Simulation summary

According to DFT (r2SCAN), Lu on Ge(001) has an interfacial energy per unit area (γ$_{int}$) of -3.52 J/m². According to DFT (r2SCAN), MoSi$_2$ in contact with CdZnTe$_2$(110) has an interfacial energy per unit area (γ$_{int}$) of 1.89 J/m². According to DFT (r2SCAN), Al in contact with CdSe(10$\bar{1}$0) has an interfacial energy per unit area (γ$_{int}$) of 0.486 J/m². According to DFT (r2SCAN), Lu$_3$Si$_5$ in contact with Si(001) has an interfacial energy per unit area (γ$_{int}$) of 0.831 J/m². According to DFT (r2SCAN), NiGe in contact with InP(001) has an interfacial energy per unit area (γ$_{int}$) of 0.958 J/m². According to DFT (r2SCAN), Tb in contact with AlGaAs$_2$(110) has an interfacial energy per unit area (γ$_{int}$) of -3.03 J/m². At the DFT (r2SCAN) level, In in contact with CdSe(0001) shows an interfacial energy per unit area (γ$_{int}$) of -0.0670 J/m². According to DFT (r2SCAN), ErAs on CdTe(110) has an interfacial energy per unit area (γ$_{int}$) of 0.588 J/m². At the DFT (r2SCAN) level, CoSi$_2$ in contact with Ge(001) shows an interfacial energy per unit area (γ$_{int}$) of 1.49 J/m². At the DFT (r2SCAN) level, Er in contact with AlAs(001) shows an interfacial energy per unit area (γ$_{int}$) of -2.81 J/m². According to DFT (r2SCAN), Rh in contact with SiGe(001) has an interfacial energy per unit area (γ$_{int}$) of -2.77 J/m². At the DFT (r2SCAN) level, Cr in contact with GaSb(110) shows an interfacial energy per unit area (γ$_{int}$) of 1.63 J/m². At the DFT (r2SCAN) level, Sr on CdS(10-10) shows an interfacial energy per unit area (γ$_{int}$) of -4.35 J/m². At the DFT (r2SCAN) level, Mo in contact with CdS(10$\bar{1}$0) shows an interfacial energy per unit area (γ$_{int}$) of 0.858 J/m². At the DFT (r2SCAN) level, TiSi in contact with ZnS(001) shows an interfacial energy per unit area (γ$_{int}$) of 0.215 J/m². According to DFT (r2SCAN), TiSi in contact with AlP(001) has an interfacial energy per unit area (γ$_{int}$) of 0.811 J/m².